Compound, Symmetry, Case, Method, Remark, Result
α-Li2O, -, "interstitial lithium (Li_i) diffusion, ion charge: 1, path: the easiest", HSE06 on a learned potential's paths, -, Em 0.54 eV
NdBi2O4Cl, "P4/mmm, #123", "(001) surface, terminated by half a plane of Cl, with Bi beneath, from the bulk band edges", r²SCAN, 4f levels left out, CBM depth below vacuum 5.35 eV
SnO(SO4), "C2/c, #15", "(100) surface, O-terminated, with O and SnOS beneath", r²SCAN, -, change in distance of the outermost O atoms from the slab midplane on relaxation 0.11 Å
In2Te2S, "C2/m, #12", -, r2SCAN+rVV10, -, energy per unit area required to peel a layer from the bulk 15.6 meV/Å^2; energy of exfoliation 80 meV/atom; monolayer ionization energy 5.91 eV; electron affinity of the monolayer 4.26 eV